{"formula": "PbGe(1 1 0)", "sg": "F4̄3m", "case": "thickness t = 6.8 Å", "xc": "PBE", "work function Φ [eV]": 4.5}
{"formula": "YInN₂(0 0 1)", "sg": "I4₁/amd", "case": "thickness t = 9.3 Å", "xc": "LDA", "remark": "doubtful", "work function Φ [eV]": 4.1}
{"formula": "PdTaNbS6", "sg": "Cm", "case": "sheet, 2 layers", "xc": "PBE+D3(BJ)", "work function Φ [eV]": 5.6}
{"formula": "CuSnO₂", "sg": "P4mm", "case": "freestanding sheet, N = 2 layers", "xc": "vdW-DF", "remark": "doubtful", "work function Φ [eV]": 4.8}